DFT results

* DyYS2Br2 (Pmm2, no. 25): r2SCAN+rVV10 average electron effective mass 0.82 m_e
* Rb2PdF6 (Fm-3m, no. 225): r2SCAN average electron effective mass 3.30 m_e
* chalcopyrite CaGeN2: r2SCAN average electron effective mass 0.33 m_e
* SiOCl2 (P-1, no. 2): r2SCAN+rVV10 average electron effective mass 0.55 m_e
* TlCaP3O9 (P-6c2, no. 188): r2SCAN average electron effective mass 0.90 m_e
* Al2AsP (P-4m2): r2SCAN average electron effective mass 0.32 m_e
* GaVO3 (P21/m): r2SCAN+U average electron effective mass 3.90 m_e
* RbLiHfSe3 (Cmcm, no. 63): r2SCAN+rVV10 average electron effective mass 0.54 m_e
* BaPt4As6 (C2/c, no. 15): r2SCAN average electron effective mass 0.29 m_e
* ZrVO4 (I4_1md, no. 109): r2SCAN+U average electron effective mass 1.70 m_e
* ErTm5N6 (C2/m, no. 12): r2SCAN average electron effective mass 0.20 m_e
* Ra2UHfO6 (Fm-3m, no. 225): r2SCAN+U average electron effective mass 3.90 m_e
* CdCl2-type NiI2 (R-3m, no. 166): r2SCAN+U+rVV10 average electron effective mass 2.00 m_e
* ZnCm6Si2S14 (P3, no. 143): r2SCAN average electron effective mass 1.40 m_e
* KInPu2Cl8 (P2/m, no. 10): r2SCAN+rVV10 average electron effective mass 15.00 m_e
* CsLi2OsBr8 (P-1, no. 2): r2SCAN+rVV10 average electron effective mass 21.00 m_e
* Ba3SrFe2O9 (P-3m1, no. 164): r2SCAN+U average electron effective mass 3.10 m_e
* Ac6TeO12 (R-3): r2SCAN average electron effective mass 0.59 m_e
* Sr2TiMoO6 (C2/m): r2SCAN+U average electron effective mass 0.71 m_e
* Y3AlO6 (R-3, no. 148): r2SCAN average electron effective mass 1.70 m_e
* Bi4O3(BO3)2 (P21/c): r2SCAN average electron effective mass 0.99 m_e
* CuSe3O9 (Cc, no. 9): r2SCAN average electron effective mass 10.00 m_e
* Sr3TeO6 (R-3): r2SCAN average electron effective mass 0.48 m_e
* Cu3Mo2O9 (Pnma, no. 62): r2SCAN average electron effective mass 24.00 m_e
* Ba4Nb2TeO12 (R3m, no. 160): r2SCAN average electron effective mass 1.70 m_e
* Li3HfV2Se6 (C2/m, no. 12): r2SCAN average electron effective mass 29.00 m_e
* CsCuRuF6 (C2/c): r2SCAN average electron effective mass 26.00 m_e
* TlCoAsCl6 (P312, no. 149): r2SCAN+U+rVV10 average electron effective mass 16.00 m_e
* Zr2NiPtSn2 (Pm, no. 6): r2SCAN average electron effective mass 0.80 m_e
* C9H10ClN3O (P-1): r2SCAN+rVV10 average electron effective mass 5.10 m_e
* CsSmZnTe3 (Cmcm, no. 63): r2SCAN+rVV10 average electron effective mass 0.55 m_e
* Rb2CdCl3F (Immm): r2SCAN+rVV10 average electron effective mass 0.48 m_e